First-principles data

* ZrNbAl2 [P4/mmm]: DFT (r2SCAN) dip position in the reflection spectrum 550 nm, minimum reflectance of the dip 45 %